First-principles data

crystal & symmetry & system & method & remark & E_surf [J/m2] \\
\hline
Rh-Cu compound RhCu3 & I4/mmm, #139 & (100) facet, t_film = 3.7 Å & PET-OMat-S (machine-learned potential) & - & 1.72 \\
auricupride (AuCu3) & - & (311) facet, t_film = 6.7 Å & r2SCAN & - & 1.59 \\
Ti-W compound TiW4 & I4/m, #87 & (110) facet, t_film = 19.9 Å & EAM (force field) & - & 3.17 \\
ThNCl(100) slab & P4/nmm, #129 & t_film = 12.1 Å & optPBE-vdW & - & 1.04 \\
Ta-W-Mo compound Ta5WMo6 & Immm, #71 & (001) facet, t_film = 6.8 Å & PBEsol & - & 3.16 \\
Nb-Rh-Co-Ga compound NbRhCoGa & F-43m, #216 & (110) facet, t_film = 8.6 Å & HSE06 & doubtful: it includes the strain energy of another functional's geometry & 2.43 \\
Sr-Mg-Zn-Bi compound Sr2MgZnBi4 & I-4m2, #119 & (100) facet, t_film = 6.8 Å & HSE06 & doubtful: it includes the strain energy of another functional's geometry & 0.63 \\
Mg-Zr-Ag compound MgZrAg & P4/nmm, #129 & (100) facet, t_film = 11.5 Å & r²SCAN+SOC & doubtful: it includes the strain energy of another functional's geometry & 1.43 \\
cubic ZnO2(001) slab & - & t_film = 4.9 Å & r2SCAN & - & 0.76 \\
MoPt2SiGe2(010) slab & Pmc21, #26 & t_film = 9.3 Å & PBEsol & - & 2.66 \\
Rh-Co-Zn-Al compound RhCoZnAl & F-43m, #216 & (110) facet, t_film = 4.1 Å & SevenNet-l3i5 (machine-learned potential) & - & 1.63 \\
Mo-Co-Al compound Mo3Co3Al2 & R32, #155 & (10-10) facet, t_film = 10.0 Å & HSE06 & doubtful: it includes the strain energy of another functional's geometry & 2.40 \\